Simulation summary

According to DFT-HSE06, GaCdBaGe2 (I-4m2) has an average DOS within approximately ±0.2 eV of the Fermi level of 0.244 states/eV per atom. According to DFT-r2SCAN, ScYSe2 (R3m) (remark: doubtful) has a resistivity ρ at 300 K of 60.9 μΩ·cm. According to DFT (LDA), PbSi5 (C2/m) (+1.2% biaxial strain in the (001) plane) has a strain energy per atom of 3.176 meV per atom and a mean biaxial stress (tension positive) of 1.896 GPa. At the SCAN+rVV10 level, Sn2ZrS5Se (P3m1) ((0001) in-plane biaxial strain of +0.8%) shows an atomic volume of 23.8 Å^3/atom. At the r²SCAN-L level, Al2IrV (P4/mmm) shows a formation energy from the elements of -0.53 eV/atom. According to PET-OMAD-S (machine-learned potential), Ag2Rh3Sb (P-3m1) ((0001) in-plane biaxial strain of +2.4%) has a lowest Γ-point phonon frequency excluding acoustic modes (imaginary reported as negative) of 74.90 cm⁻¹. According to DFT-HSE06, Ag2ZnSnS4 (AZTS) (I-42m) ((110) in-plane biaxial strain of +1%) has an atomic volume of 23.5 Å^3/atom. According to DFT-PBEsol, Pb3Ca2O8 (C2/m) (remark: without LO-TO splitting) has a highest-frequency Γ mode without LO–TO splitting of 541 cm⁻¹. According to SevenNet-l3i5 (machine-learned potential), PtIrGe2 (Pmc21) has a formation energy from the elements of -0.41 eV/atom. At the PET-MAD-S 1.6 (machine-learned potential) level, HfTa2V3C6 (P4mm) shows a lowest Γ-point phonon frequency excluding acoustic modes (imaginary reported as negative) of 60.11 cm⁻¹. According to DFT-PBEsol, SnTi3 (Pm-3m) ((001) in-plane biaxial strain of +1.6%) (remark: without LO-TO splitting) has a highest-frequency Γ mode without LO–TO splitting of 264 cm⁻¹. According to DFT (LDA), ScLiC (F-43m) (ε_[111] = -2%, uniaxial) has a computed Eg of 0.88 eV. According to MACE-MPA-0 (machine-learned potential), PbScIO6 (P312) has a B0 of 83 GPa. At the DFT (LDA) level, SnCuMg2 (P4/mmm) shows a formation energy from the elements of -0.10 eV/atom. According to rVV10, AgCu3Br4Cl4 (C2/m) has an Ag–neighbour distance averaged over the 4 closest atoms of 2.597 angstrom and a Cu–neighbour distance averaged over the 4 closest atoms of 2.379 angstrom. At the DFT-PBEsol level, RuOsBaO6 (P312) (remark: doubtful) shows a formation energy from the elements of -1.56 eV/atom.